DFT results

We ran PBEsol on ordered Mg0.5Zn0.5Se0.25Te0.75 (P-4m2) and found that its average electron effective mass is 0.14 m_e.